We ran r2SCAN+D3(BJ)-ATM on Si2HCl5 (P21/c) (under 1.5 GPa pressure) and found that its calculated smallest direct gap is 5.159 eV.

We ran HSE on Zn2Pb2SSe2Te (Amm2) and found that its calculated smallest direct gap is 1.686 eV and its median energy of the optical transitions is 4.657 eV.

We ran revTPSS on Cd2InSbO6 (R3) and found that its calculated smallest direct gap is 0.843 eV.

When HgMoF6 (R-3) is calculated with GAM, the calculated smallest direct gap is 0.493 eV.